| formula | symmetry | experimental value | theory | bulk modulus B [GPa] |
|---|---|---|---|---|
| Nb2MoRu | Fm-3m | - | r2SCAN | 240 |
| Pd9NiSb2 | P4/mmm | - | PET-OMat-S (machine-learned potential) | 149 |
| VN (vanadium(III) nitride) | I41md | VN (B1, Fm-3m): bulk modulus = 268 GPa (film on MgO substrate) | r2SCAN | 356 |
| Cr2NiZn | P4/mmm | - | PBEsol | 167 |
| Rh4Ga3Ge | R3 | - | MACE-MPA-0 (machine-learned potential) | 159 |
| LiTaOsSn | F-43m | - | PBEsol | 189 |
| TiTaCo4Pt2 | Pmm2 | - | PET-OMat-S (machine-learned potential) | 204 |
| Pb2MgSnTe4 | R3m | - | PET-OMAD-S (machine-learned potential) | 42 |